Computed values

| formula | space group | case | method | result |
|---|---|---|---|---|
| SrMgAu₂Sn₂ | P3̄m1, trigonal | - | rev-vdW-DF2 | D(E) averaged from about 0.2 eV below to about 0.2 eV above E_F 0.357 states/eV per atom |
| IrRhZnGa | F4̄3m, cubic | under biaxial strain of +3% in the (110) plane, other dimensions fixed | r2SCAN+SOC | D(E) averaged from about 0.2 eV below to about 0.2 eV above E_F 0.268 states/eV per atom; ⟨v_F⟩ 8.291 10⁵ m/s; strain-induced change in total energy 35.38 meV atom⁻¹; mean in-plane stress (negative in compression) 12.85 GPa |